At the DFT (r2SCAN) level, Ag2F5 in P-1 (absolute temperature 300 K) shows a lattice thermal conductivity along the a axis of 0.89 W/m·K, a κL,b of 1.2 W/m·K and a c-axis lattice thermal conductivity of 1.3 W/m·K.

At the DFT (r2SCAN) level, PdAlCr4S8 in I-4m2 (at 600 K) shows a lattice thermal conductivity along the a axis of 4.3 W/m·K, a κL,b of 4.3 W/m·K and a c-axis lattice thermal conductivity of 4.2 W/m·K.